{"formula": "lanthanum yttrium oxide (LaYO₄)", "sg": "Cm, No. 8", "xc": "MACE-MPA-0 (machine-learned potential)", "volume [Å³/atom]": 14}
{"formula": "copper phosphide (Cu₈P)", "sg": "I4/mmm, No. 139", "case": "neutral P antisite on the Cu site (PCu) (next to 10 Cu and 2 P), simulation box of 27 atoms", "xc": "PBEsol", "density of states within about 0.4 eV of the Fermi level [states/eV per atom]": 0.322}
{"formula": "iron silicide (Fe₁₁Si₅)", "sg": "Pm-3m, No. 221", "case": "Au-on-Si substitution (AuSi) (site 2 of 3), substituted fraction x = 1/10", "xc": "r2SCAN", "density of states within about 0.4 eV of the Fermi level [states/eV per atom]": 0.697, "largest spin moment on one atom [μB]": 2.776}
{"formula": "Ag₄In intermetallic", "sg": "I4/m, No. 87", "case": "Li-on-Ag substitution (LiAg), dopant: Li, 6.25%", "xc": "PBEsol", "remark": "doubtful", "density of states within about 0.4 eV of the Fermi level [states/eV per atom]": 0.266}
{"formula": "Mo₃WSeS₇", "sg": "Cm, No. 8", "xc": "r2SCAN+D3(BJ)", "formation energy [eV/atom]": -1.0}
{"formula": "manganese iron boride (MnFeB₈)", "sg": "P2/m, No. 10", "xc": "PBEsol", "formation energy [eV/atom]": -0.3}
{"formula": "hexagonal lanthanum oxide", "sg": "P-3m1, No. 164", "case": "Si-on-O substitution (SiO) (6-fold site), substituted fraction x = 1/18", "lab value": "undoped La2O3 (P-3m1): band gap 5.4 eV", "xc": "HSE06", "remark": "doubtful", "calculated widest gap near the Fermi level [eV]": 1.087}
{"formula": "Y4SiGeS2", "sg": "I-4m2", "case": "(100) surface, 14.1 Å film", "xc": "PBEsol", "density of states within about 0.2 eV of the Fermi level [states/eV per atom]": 0.252}
{"formula": "BiIn₂SbTe₆", "sg": "Pm, No. 6", "xc": "r2SCAN+D3(BJ)", "lattice constant a [Å]": 7.436, "lattice constant b [Å]": 4.298, "lattice constant c [Å]": 10.52, "density [g/cm³]": 6.743, "mean distance to the nearest neighbour [Å]": 2.965, "β of the conventional cell [°]": 103.8}
{"formula": "calcium gallium oxide (Ca₂Ga₂O₅)", "sg": "Ima2, No. 46", "case": "Cd-on-Ga substitution (CdGa) (4-fold site), dopant: Cd, 25%", "xc": "PBEsol", "remark": "doubtful: the moment doesn't fit the electron count, so bands are partly filled on this k-mesh", "net spin moment of the cell [μB]": 0.625, "largest spin moment on one atom [μB]": 0.133}
{"formula": "Ag₃Cu intermetallic", "sg": "P4/mmm, No. 123", "case": "(110)-oriented surface, 8.0 Å thick film", "xc": "r2SCAN", "work function [eV]": 4.2}
{"formula": "scheelite YLF", "case": "Hf-on-Y substitution (HfY), substituted fraction x = 1/4", "xc": "HSE06", "remark": "doubtful", "largest spin moment on one atom [μB]": 0.517}
{"formula": "YScN2", "sg": "C2/m", "xc": "PBEsol", "remark": "without LO-TO splitting", "highest zone-center phonon frequency [cm-1]": 606}
{"formula": "RhCu₄Al₅ intermetallic", "sg": "P4/m, No. 83", "case": "(110)-oriented surface, 13.9 Å thick film", "xc": "HISS", "remark": "doubtful", "density of states within about 0.2 eV of the Fermi level [states/eV per atom]": 0.234}
{"formula": "B20 RuGe", "sg": "P2₁3, No. 198", "case": "Mn-on-Ru substitution (MnRu), substituted fraction x = 1/16", "xc": "PBEsol", "remark": "doubtful: the moment doesn't fit the electron count, so bands are partly filled on this k-mesh", "net spin moment of the cell [μB]": 2.868, "largest spin moment on one atom [μB]": 2.679}
{"formula": "platinum telluride (Pt₂Te₃)", "sg": "R-3m, No. 166", "case": "Sb-on-Pt substitution (SbPt) (next to 3 Pt and 3 Te), substituted fraction x = 1/16", "xc": "r2SCAN+D3(BJ)", "density of states within about 0.4 eV of the Fermi level [states/eV per atom]": 0.357}
{"formula": "Ti6Ga2N", "sg": "P4/mmm", "xc": "v2-sregTM", "density of states within about 0.4 eV of the Fermi level [states/eV per atom]": 1.053}
{"formula": "PtAu₃ intermetallic", "sg": "I4/mmm, No. 139", "case": "(100)-oriented surface, 6.2 Å thick film", "xc": "PET-OMAD-S (machine-learned potential)", "surface energy [J/m2]": 1.5}
{"formula": "Sc2PBi", "sg": "P63/mmc", "case": "(11-20) surface, 3.8 Å film", "xc": "HSEsol+SOC", "calculated band gap [eV]": 1.1}
{"formula": "titanium ruthenium aluminum carbide (Ti₆RuAlC₄)", "sg": "P-6m2, No. 187", "case": "Si-on-Al substitution (SiAl), substituted fraction x = 1/4", "xc": "r2SCAN", "density of states within about 0.4 eV of the Fermi level [states/eV per atom]": 0.363}
{"formula": "BaSrCa₄P₂Sb₂", "sg": "I4mm, No. 107", "xc": "PBE0-1/3", "energy of mixing from BaCa2PSb and SrCa2PSb in the P4mm structure [meV/atom]": 4.759}
{"formula": "Mg4Au3Cu", "sg": "R-3m", "case": "neutral Au vacancy (8-fold site), 32-atom cell, from the pure elements", "xc": "HSE06", "remark": "doubtful: it includes the strain energy of another functional's geometry", "formation energy [eV]": 1.0}
{"formula": "Hf2TiS5Se", "case": "neutral Se-on-S antisite (site 2 of 5) in a sheet, 27-atom cell, from the pure elements", "xc": "PBEsol", "formation energy [eV]": 0.4}
{"formula": "Hg5O4Cl2", "sg": "Ibam", "case": "neutral O interstitial, 44-atom cell, from the pure elements", "xc": "r2SCAN", "formation energy [eV]": 1.5}